Calculations on Sr2Si5N8 (space group Pmn21) with GGA-PBE yield a formation enthalpy of -1.2 eV per atom.